zircon-type ZrSiO4, vacancy-fluorine pair (Va_Si–F_O), lowest-energy configuration for each charge state; DD-r2SCAN (remark: not checked against measurements); (0/3-) level relative to the valence band maximum: 3.33 eV; dε(0/-3)/dP, referenced to the VBM: 14 meV/GPa; pressure coefficient of the (0/-3) transition level relative to the conduction band, as depth below the CBM: 13 meV/GPa